Calculated properties

We ran r2SCAN+U+rVV10 on KLi2VCl6 in R-3 and found that its electron DOS mass m_de is 4.5 m_0, its effective DOS N_c (T = 300 K) is 2.4e+20 cm⁻³, its energy of the next same-spin conduction band above the lowest conduction band is 1.58 eV, its exchange splitting between the conduction band minima of the two spin channels is 1.21 eV, its effective mass (holes) is 5.3 m_0 and its hole density-of-states effective mass is 7.2 m_0.
We ran r2SCAN+rVV10 on GdTlPo2 in R-3m and found that its electron DOS mass m_de is 3.0 m_0, its effective DOS N_c (T = 300 K) is 1.3e+20 cm⁻³, its energy of the next same-spin conduction band above the lowest conduction band is 0.04 eV, its effective mass (holes) is 0.23 m_0, its hole density-of-states effective mass is 0.23 m_0 and its effective DOS N_v (T = 300 K) is 2.8e+18 cm⁻³.
We ran DFT (r2SCAN) on CsCrO3(OH) in P2_1/c and found that its electron DOS mass m_de is 6.7 m_0, its effective DOS N_c (T = 300 K) is 4.3e+20 cm⁻³, its splitting between the lowest and second-lowest conduction bands is 0.00 eV, its effective mass (holes) is 46 m_0, its hole density-of-states effective mass is 26 m_0 and its effective DOS N_v (T = 300 K) is 3.3e+21 cm⁻³.
We ran r2SCAN+U on CoAl4B2O10 in P2_1/c and found that its electron DOS mass m_de is 11 m_0, its effective DOS N_c (T = 300 K) is 9.2e+20 cm⁻³, its energy of the next same-spin conduction band above the lowest conduction band is 0.00 eV, its exchange splitting between the conduction band minima of the two spin channels is 2.40 eV, its effective mass (holes) is 9.5 m_0 and its hole density-of-states effective mass is 7.9 m_0.
When Mg3MnI8 in R-3m is calculated with r2SCAN+U+rVV10, the electron DOS mass m_de is 1.2 m_0, the effective DOS N_c (T = 300 K) is 3.4e+19 cm⁻³, the energy of the next same-spin conduction band above the lowest conduction band is 0.02 eV, the effective mass (holes) is 1.3 m_0, the hole density-of-states effective mass is 2.0 m_0 and the effective DOS N_v (T = 300 K) is 7e+19 cm⁻³.
We ran DFT (r2SCAN) on Ta2CoIrSn2 in Pm and found that its electron DOS mass m_de is 2.4 m_0, its effective DOS N_c (T = 300 K) is 9.6e+19 cm⁻³, its splitting between the lowest and second-lowest conduction bands is 0.10 eV, its effective mass (holes) is 1.3 m_0, its hole density-of-states effective mass is 2.1 m_0 and its effective DOS N_v (T = 300 K) is 7.7e+19 cm⁻³.
We ran r2SCAN+rVV10 on LaEuI4 in C2/c and found that its electron DOS mass m_de is 2.4 m_0, its effective DOS N_c (T = 300 K) is 9.5e+19 cm⁻³, its energy of the next same-spin conduction band above the lowest conduction band is 0.00 eV, its effective mass (holes) is 0.36 m_0, its hole density-of-states effective mass is 2.0 m_0 and its effective DOS N_v (T = 300 K) is 7.2e+19 cm⁻³.
We ran r2SCAN+U on BiMg2MnO6 in Cmcm and found that its electron DOS mass m_de is 15 m_0, its effective DOS N_c (T = 300 K) is 1.5e+21 cm⁻³, its energy of the next same-spin conduction band above the lowest conduction band is 0.00 eV, its effective mass (holes) is 4.2 m_0, its hole density-of-states effective mass is 6.5 m_0 and its effective DOS N_v (T = 300 K) is 4.2e+20 cm⁻³.
When CaScNpO6 in P-31c is calculated with DFT (r2SCAN), the electron DOS mass m_de is 28 m_0, the effective DOS N_c (T = 300 K) is 3.7e+21 cm⁻³, the splitting between the lowest and second-lowest conduction bands is 0.00 eV, the effective mass (holes) is 3.6 m_0, the hole density-of-states effective mass is 3.6 m_0 and the effective DOS N_v (T = 300 K) is 1.7e+20 cm⁻³.
When half-Heusler ErAuSn is calculated with DFT (r2SCAN), the electron DOS mass m_de is 1.4 m_0, the effective DOS N_c (T = 300 K) is 4.1e+19 cm⁻³, the splitting between the lowest and second-lowest conduction bands is 2.05 eV, the effective mass (holes) is 0.33 m_0, the hole density-of-states effective mass is 1.2 m_0 and the effective DOS N_v (T = 300 K) is 3.3e+19 cm⁻³.
When Hg2CdS3 in Cmc2_1 is calculated with r2SCAN+rVV10, the electron DOS mass m_de is 0.062 m_0, the effective DOS N_c (T = 300 K) is 3.8e+17 cm⁻³, the splitting between the lowest and second-lowest conduction bands is 1.60 eV, the effective mass (holes) is 0.98 m_0, the hole density-of-states effective mass is 1.5 m_0 and the effective DOS N_v (T = 300 K) is 4.5e+19 cm⁻³.
When Pt4SeS3 in P-4m2 is calculated with DFT (r2SCAN), the electron DOS mass m_de is 0.97 m_0, the effective DOS N_c (T = 300 K) is 2.4e+19 cm⁻³, the splitting between the lowest and second-lowest conduction bands is 0.64 eV, the effective mass (holes) is 0.88 m_0, the hole density-of-states effective mass is 3.5 m_0 and the effective DOS N_v (T = 300 K) is 1.7e+20 cm⁻³.
When FeCm3O6 in Cmc2_1 is calculated with r2SCAN+U, the electron DOS mass m_de is 20 m_0, the effective DOS N_c (T = 300 K) is 2.2e+21 cm⁻³, the energy of the next same-spin conduction band above the lowest conduction band is 0.00 eV, the effective mass (holes) is 9.8 m_0, the hole density-of-states effective mass is 10 m_0 and the effective DOS N_v (T = 300 K) is 8.4e+20 cm⁻³.
We ran DFT (r2SCAN) on Ba2PoO5 in C2/c and found that its electron DOS mass m_de is 0.66 m_0, its effective DOS N_c (T = 300 K) is 1.3e+19 cm⁻³, its splitting between the lowest and second-lowest conduction bands is 1.11 eV, its effective mass (holes) is 4.6 m_0, its hole density-of-states effective mass is 8.3 m_0 and its effective DOS N_v (T = 300 K) is 6e+20 cm⁻³.
When Ba4YCuW2O12 in P4/mmm is calculated with DFT (r2SCAN), the electron DOS mass m_de is 1.6 m_0, the effective DOS N_c (T = 300 K) is 4.9e+19 cm⁻³, the splitting between the lowest and second-lowest conduction bands is 0.70 eV, the effective mass (holes) is 1.7 m_0, the hole density-of-states effective mass is 5.0 m_0 and the effective DOS N_v (T = 300 K) is 2.8e+20 cm⁻³.
We ran r2SCAN+rVV10 on C12H6O3 in C2/c and found that its electron DOS mass m_de is 6.0 m_0, its effective DOS N_c (T = 300 K) is 3.7e+20 cm⁻³, its splitting between the lowest and second-lowest conduction bands is 0.16 eV, its effective mass (holes) is 3.1 m_0, its hole density-of-states effective mass is 4.9 m_0 and its effective DOS N_v (T = 300 K) is 2.8e+20 cm⁻³.